Simulation summary

r2SCAN run on Ba5Os2O9Br2 [P6_3/mmc] finished: shortest Os–O distance = 1.90 angstrom, shortest Ba–O distance = 2.56 angstrom, shortest Ba–Br distance = 3.25 angstrom
HSE06 run on Cs6TaP4 [P6_3mc] finished: calculated band gap = 0.20 eV